Simulation summary

Crystal, Space group, Case, Method, γ_surf [J m-2]
Mg2ZnO3, Cmc21, "(110) surface, 9.8 Å film", rigid-ion Morse (force field), 1.28
Ta2BP, P63/mmc, "(11-20) surface, 8.3 Å film", PBEsol, 3.41